DFT-r2SCAN predicts that an O atom (bonded to 1 In and 2 Ga; 3.09 Å from the defect) at interstitial H (charge -1; as H on metal; nearest metals Ga at 1.8 Å, In at 2.0 Å, Zn at 2.3 Å, Ga at 2.9 Å and In at 3.2 Å) in amorphous InGaZnO4 (remark: such values missed their lab check; a learned potential made the glass; usually not the lowest form at this charge; includes a lasting rearrangement of the glass) has a C_Q (e²qQ/h) of ¹⁷O of 3.84 MHz and an asymmetry parameter η of the electric field gradient tensor of 0.40.
DFT-r2SCAN gives an O atom (bonded to 3 In and 1 Zn at 2.01 to 2.35 Å) in amorphous In-Zn-O with In:Zn = 5:1 (melt-quench model no. 1, without defects) (remark: such values missed their lab check; a learned potential made the glass) a C_Q (e²qQ/h) of ¹⁷O of -1.83 MHz and an asymmetry parameter η of the electric field gradient tensor of 0.42.
LAK on r2SCAN geometries gives an O atom (bonded to 4 Ga; to 2 Ga and 1 Zn without the defect; 2.55 Å from the defect) at interstitial H (charge -1; as H on metal; nearest metals Zn at 1.6 Å, Ga at 2.2 Å, Ga at 2.4 Å, Ga at 2.9 Å and Ga at 3.0 Å) in amorphous Ga-Zn oxide (Ga:Zn = 1:1) (remark: such values missed their lab check; a learned potential made the glass; usually not the lowest form at this charge; the sign means little, as η is near 1) a C_Q (e²qQ/h) of ¹⁷O of -2.11 MHz.
HSE06 on r2SCAN geometries predicts that an O atom (bonded to 2 Ga and 1 Zn; 2.88 Å from the defect) at an O vacancy holding two H (charge +2; as one H on metal and a hydroxyl; the missing O was bonded to 1 In, 1 Ga and 1 Zn; nearest metals Ga at 2.1 Å, Zn at 2.5 Å, In at 2.7 Å, Zn at 3.3 Å and Ga at 3.5 Å) in amorphous In-Ga-Zn oxide (In:Ga:Zn = 1:3:6) (remark: such values missed their lab check; a learned potential made the glass) has a C_Q (e²qQ/h) of ¹⁷O of 5.31 MHz.